Calculated properties

InAs (space group F-43m) doped with Zn to 1.1×10²¹ cm⁻³ (6.25% substitution of In), periodic dopant array, charge state q = 0, cell fixed to the undoped r2SCAN+rVV10 lattice, no SOC | LAK on r2SCAN geometries (remark: not checked against measurements) | hole–dopant scattering potential (rms matrix element × cell volume) for states 0.73 Å⁻¹ apart and 0.26 eV from the band edge: 40 eV Å³
2H-MoTe2 (space group P63/mmc) with Nb replacing 3.12% of the Mo atoms (4.1×10²⁰ cm⁻³), bulk layered structure, periodically repeated neutral impurities, r2SCAN+rVV10 lattice of the pure host, spin-orbit coupling not included | LAK on r2SCAN+rVV10 geometries (remark: not checked against measurements) | hole–dopant scattering potential (rms matrix element × cell volume) for states 0.89 Å⁻¹ apart and 0.13 eV from the band edge: 34 eV Å³
InP:Ge (F-43m, N_Ge = 6.1×10²⁰ cm⁻³, 3.12% of P sites), periodic dopant array, charge state q = 0, cell fixed to the undoped r2SCAN+rVV10 lattice, no SOC | r2SCAN (remark: not checked against measurements) | hole–dopant scattering potential (rms matrix element × cell volume) for states 0.53 Å⁻¹ apart and 0.23 eV from the band edge: 130 eV Å³
InP:C (F-43m, N_C = 3.1×10²⁰ cm⁻³, 1.56% of P sites), periodic dopant array, charge state q = 0, cell fixed to the undoped r2SCAN+rVV10 lattice, no SOC | TASK on r2SCAN geometries (remark: not checked against measurements) | hole–dopant scattering potential (rms matrix element × cell volume) for states 0.46 Å⁻¹ apart and 0.16 eV from the band edge: 24 eV Å³
thallium-doped germanium (Fd-3m) with a substitutional dopant concentration of 3.4×10²⁰ cm⁻³ (0.781 at.%), regularly spaced neutral dopants, constrained to the pristine r2SCAN cell, no SO coupling, CBM assigned to the L point | TASK on r2SCAN geometries (remark: not checked against measurements) | hole–dopant scattering potential (rms matrix element × cell volume) for states 0.48 Å⁻¹ apart and 0.28 eV from the band edge: 100 eV Å³
GaAs:C (F-43m, N_C = 6.9×10²⁰ cm⁻³, 3.12% of As sites), neutral dopants on a regular lattice, r2SCAN cell of the dopant-free crystal, SOC off | HSE06 on r2SCAN geometries (remark: not checked against measurements) | hole–dopant scattering potential (rms matrix element × cell volume) for states 0.55 Å⁻¹ apart and 0.27 eV from the band edge: 51 eV Å³
diamond-structure Si (Fd-3m) in which Al replaces 1.85% of the atoms (N_Al = 9.2×10²⁰ cm⁻³), neutral dopants on a regular lattice, r2SCAN cell of the dopant-free crystal, SOC off | HSE06 on r2SCAN geometries (remark: not checked against measurements) | hole–dopant scattering potential (rms matrix element × cell volume) for states 0.67 Å⁻¹ apart and 0.38 eV from the band edge: 48 eV Å³
SiGe (F-43m) with In on 3.12% of the Si sites (7.3×10²⁰ cm⁻³), ordered alloy, periodic array of neutral dopants, at the undoped r2SCAN lattice, no spin-orbit coupling | LAK on r2SCAN geometries (remark: not checked against measurements) | hole–dopant scattering potential (rms matrix element × cell volume) for states 0.57 Å⁻¹ apart and 0.34 eV from the band edge: 130 eV Å³
diamond-structure Ge (Fd-3m) in which Ga replaces 1.85% of the atoms (N_Ga = 8.1×10²⁰ cm⁻³), neutral dopants on a regular lattice, r2SCAN cell of the dopant-free crystal, SOC off, L valley used for the CBM | TASK on r2SCAN geometries (remark: not checked against measurements) | hole–dopant scattering potential (rms matrix element × cell volume) for states 0.64 Å⁻¹ apart and 0.47 eV from the band edge: 22 eV Å³
Si3Ge (space group P-4m2) with 4.17% of the Si atoms replaced by In (1.5×10²¹ cm⁻³), ordered alloy, periodic array of neutral dopants, site beside 2 Si and 2 Ge, at the undoped r2SCAN lattice, site symmetry mm2, no spin-orbit coupling | TASK on r2SCAN geometries (remark: not checked against measurements; another form is close in energy, and other methods may prefer it) | hole–dopant scattering potential (rms matrix element × cell volume) for states 0.81 Å⁻¹ apart and 0.34 eV from the band edge: 170 eV Å³
2H-WSe2 (space group P63/mmc) with Ta replacing 2% of the W atoms (3.2×10²⁰ cm⁻³), bulk layered structure, periodically repeated neutral impurities, r2SCAN+rVV10 lattice of the pure host, spin-orbit coupling not included | TASK on r2SCAN+rVV10 geometries (remark: not checked against measurements) | hole–dopant scattering potential (rms matrix element × cell volume) for states 1.16 Å⁻¹ apart and 0.22 eV from the band edge: 25 eV Å³
4H polytype of SiC (P6₃mc) in which aluminum occupies 1.56% of the silicon sites (7.6×10²⁰ dopants per cm³), r2SCAN cell dimensions of the dopant-free crystal, periodic neutral dopants, h site 4-fold coordinated by C, local point group 3m, spin-orbit effects excluded | TASK on r2SCAN geometries (remark: not checked against measurements; another form is close in energy, and other methods may prefer it) | hole–dopant scattering potential (rms matrix element × cell volume) for states 0.59 Å⁻¹ apart and 0.14 eV from the band edge: 77 eV Å³
SiGe:Al (F-43m, N_Al = 3.7×10²⁰ cm⁻³, 1.56% of Ge sites), ordered alloy, neutral dopants in a periodic supercell, undoped r2SCAN lattice parameters, without SOC | LAK on r2SCAN geometries (remark: not checked against measurements) | hole–dopant scattering potential (rms matrix element × cell volume) for states 0.49 Å⁻¹ apart and 0.26 eV from the band edge: 47 eV Å³
3C-SiC (F-43m) with Al on 6.25% of the Si sites (3.0×10²¹ cm⁻³), periodic array of neutral dopants, at the undoped r2SCAN lattice, no spin-orbit coupling | LAK on r2SCAN geometries (remark: not checked against measurements) | hole–dopant scattering potential (rms matrix element × cell volume) for states 1.02 Å⁻¹ apart and 0.17 eV from the band edge: 42 eV Å³
Tl-substituted Ge (Fd-3m, dopant site fraction 3.12%, dopant density 1.4×10²¹ cm⁻³), neutral dopants on a regular lattice, r2SCAN cell of the dopant-free crystal, SOC off, L valley used for the CBM | HSE06 on r2SCAN geometries (remark: not checked against measurements) | hole–dopant scattering potential (rms matrix element × cell volume) for states 0.78 Å⁻¹ apart and 0.40 eV from the band edge: 150 eV Å³
In-doped 4H-SiC (P6₃mc, 1.3×10²¹ cm⁻³, 2.78% of C sites substituted), r2SCAN cell dimensions of the dopant-free crystal, periodic neutral dopants, h site 4-fold coordinated by Si, local point group 3m, spin-orbit effects excluded | HSE06 on r2SCAN geometries (remark: not checked against measurements; another form is close in energy, and other methods may prefer it) | hole–dopant scattering potential (rms matrix element × cell volume) for states 0.79 Å⁻¹ apart and 0.27 eV from the band edge: 84 eV Å³
InP:Be (F-43m, N_Be = 3.1×10²⁰ cm⁻³, 1.56% of In sites), periodic dopant array, charge state q = 0, cell fixed to the undoped r2SCAN+rVV10 lattice, no SOC | TASK on r2SCAN geometries (remark: not checked against measurements) | hole–dopant scattering potential (rms matrix element × cell volume) for states 0.46 Å⁻¹ apart and 0.16 eV from the band edge: 18 eV Å³
InAs (space group F-43m) doped with Ge to 1.1×10²¹ cm⁻³ (6.25% substitution of As), periodic dopant array, charge state q = 0, cell fixed to the undoped r2SCAN+rVV10 lattice, no SOC | TASK on r2SCAN geometries (remark: not checked against measurements) | hole–dopant scattering potential (rms matrix element × cell volume) for states 0.73 Å⁻¹ apart and 0.26 eV from the band edge: 130 eV Å³
SiGe:Ga (F-43m, N_Ga = 2.2×10²⁰ cm⁻³, 0.926% of Ge sites), ordered alloy, neutral dopants in a periodic supercell, undoped r2SCAN lattice parameters, without SOC | TASK on r2SCAN geometries (remark: not checked against measurements) | hole–dopant scattering potential (rms matrix element × cell volume) for states 0.38 Å⁻¹ apart and 0.14 eV from the band edge: 98 eV Å³
GaN (P63mc) with Mg on 2.08% of the Ga sites (9.2×10²⁰ cm⁻³), periodic array of neutral dopants, at the undoped r2SCAN lattice, no spin-orbit coupling | TASK on r2SCAN geometries (remark: not checked against measurements) | hole–dopant scattering potential (rms matrix element × cell volume) for states 0.61 Å⁻¹ apart and 0.17 eV from the band edge: 31 eV Å³
B-doped Si3Ge (P-4m2, 2.08% of Si sites substituted, 7.5×10²⁰ cm⁻³), ordered alloy, periodic array of neutral dopants, site beside 4 Si, at the undoped r2SCAN lattice, site symmetry -42m, no spin-orbit coupling | HSE06 on r2SCAN geometries (remark: not checked against measurements; another form is close in energy, and other methods may prefer it) | hole–dopant scattering potential (rms matrix element × cell volume) for states 0.57 Å⁻¹ apart and 0.32 eV from the band edge: 35 eV Å³
2H-WS2 (space group P63/mmc) with P replacing 2.08% of the S atoms (7.7×10²⁰ cm⁻³), bulk layered structure, periodically repeated neutral impurities, r2SCAN+rVV10 lattice of the pure host, spin-orbit coupling not included | LAK on r2SCAN+rVV10 geometries (remark: not checked against measurements) | hole–dopant scattering potential (rms matrix element × cell volume) for states 0.66 Å⁻¹ apart and 0.67 eV from the band edge: 95 eV Å³
InP (F-43m) with Cd on 3.12% of the In sites (6.1×10²⁰ cm⁻³), periodic array of neutral dopants, at the undoped r2SCAN+rVV10 lattice, no spin-orbit coupling | HSE06 on r2SCAN geometries (remark: not checked against measurements) | hole–dopant scattering potential (rms matrix element × cell volume) for states 0.53 Å⁻¹ apart and 0.23 eV from the band edge: 54 eV Å³
SiGe:Al (F-43m, N_Al = 7.3×10²⁰ cm⁻³, 3.12% of Ge sites), ordered alloy, neutral dopants in a periodic supercell, undoped r2SCAN lattice parameters, without SOC | LAK on r2SCAN geometries (remark: not checked against measurements) | hole–dopant scattering potential (rms matrix element × cell volume) for states 0.57 Å⁻¹ apart and 0.34 eV from the band edge: 64 eV Å³